| crystal | space group | system | method | result |
|---|---|---|---|---|
| GaN3ScY | Imm2 | at p = 5 GPa | r²SCAN | d_max from Ga to its first coordination shell 2.325 Å; ΔV/V0 -2.447 % |
| In3Al2GaN5As | Cm | -0.5% uniaxial strain along [010] | r²SCAN | d_max from Ga to its first coordination shell 2.321 Å; mean transverse normal strain 0.130 % |
| Au7Ga2In2 | C2/m | under biaxial strain of -0.5% in the (001) plane | GGA-PBEsol | d_max from Ga to its first coordination shell 2.726 Å; out-of-plane strain normal to (001) 0.766 % |
| Zr10Cu4InGa | Cmmm | at 10 GPa | r²SCAN | d_max from Ga to its first coordination shell 3.023 Å; ΔV/V0 -7.643 % |
| Ca3Cu3Ga6SiSn2 | C2 | at p = 3 GPa | r²SCAN | d_max from Ga to its first coordination shell 2.663 Å; ΔV/V0 -3.980 % |
| Al5Ga3N8 | C222 | -1.5% uniaxial strain along [100] | HSE | d_max from Ga to its first coordination shell 2.122 Å; mean transverse normal strain 0.309 % |
| In3Ga3NP4As | P1 | - | HSE | d_max from Ga to its first coordination shell 2.407 Å |
| AgCu4Ga2LiS8 | Amm2 | under biaxial strain of -1% in the (010) plane | r²SCAN | d_max from Ga to its first coordination shell 2.297 Å; out-of-plane strain normal to (010) 1.043 % |
| AlGaS2Se | Cmc21 | -0.8% biaxial strain in the (010) plane | HSE06+D3 | d_max from Ga to its first coordination shell 2.361 Å; out-of-plane strain normal to (010) 0.586 % |
| ordered In0.375Ga0.625Sb0.625As0.375 | Pmm2 | under biaxial strain of +1.5% in the (100) plane | r²SCAN | d_max from Ga to its first coordination shell 2.683 Å; out-of-plane strain normal to (100) -0.821 % |
| Ga2Ru | Fddd | under biaxial strain of +0.5% in the (001) plane | HSE | d_max from Ga to its first coordination shell 2.799 Å; out-of-plane strain normal to (001) -0.304 % |
| Ga2Te5 | Cmc21 | +1.6% [100] uniaxial strain | HSE06+D3 | d_max from Ga to its first coordination shell 2.688 Å |